With r²SCAN, we obtain for Al2B2BaO7 in Cm, monoclinic an energy of formation of -3.0 eV/atom.
With r²SCAN, we obtain for K4Ta6O17 in Amm2 an energy of formation of -3.0 eV/atom.
With r²SCAN, we obtain for InLiS2 in P-4m2, tetragonal an energy of formation of -1.1 eV/atom.
With r²SCAN, we obtain for Li4EuYbO4 in P-3m1 an energy of formation of -2.4 eV/atom.
With r²SCAN+rVV10, we obtain for As3S5SbTe in P21, monoclinic an energy of formation of -0.2 eV/atom.
Calculations on cubic CaO3Ti with r²SCANh yield an energy of formation of -3.4 eV/atom. In experiments on CaO3Ti (monoclinic), the formation enthalpy is -1662 kJ/mol.
Calculations on half-Heusler MgPtSb in F-43m, cubic with r²SCAN yield an energy of formation of -0.8 eV/atom.
Calculations on Li7Sn in Fm-3m, cubic with PBE yield an energy of formation of -0.2 eV/atom.